DFT results

Cd5HgO6 (space group C2/m) was studied in optB88-vdW, where its density of states within about 0.4 eV of the Fermi energy equals 0.295 states/eV per atom. Within OFR2, Cu₂V₃Ta (space group Pm) is found to have a density of states within about 0.4 eV of the Fermi energy of 0.897 states/eV per atom. SnCu₄GeTe₆ (space group Cm) ([010] axis strained uniaxially by -1%) was studied in BEEF-vdW, where its density of states within about 0.4 eV of the Fermi energy equals 0.225 states/eV per atom. Sr2Fe3O5 (space group Cmmm) (no spin) was studied in r2SCAN meta-GGA, where its density of states within about 0.4 eV of the Fermi energy equals 1.142 states/eV per atom and its ΔE relative to the FM-initialized calculation equals 1490 meV per Fe atom. Within WC, TaMoTiC₃ (space group C2) is found to have a density of states within about 0.4 eV of the Fermi energy of 0.398 states/eV per atom. Ni₉MoAs₂ (space group P4/mmm) was studied in DFT-LDA, where its density of states within about 0.4 eV of the Fermi energy equals 1.051 states/eV per atom. Within r2SCAN meta-GGA, Al₁₀Cu₂Rh₃Pt (space group Amm2) (in the Ag₃PtCu₂Al₁₀ lattice) is found to have a density of states within about 0.4 eV of the Fermi energy of 0.367 states/eV per atom. Mo2NbSnS8 (space group Amm2) (-1.6% uniaxial strain along [001]) was studied in GFN1-xTB (tight binding), where its density of states within about 0.4 eV of the Fermi energy equals 0.553 states/eV per atom.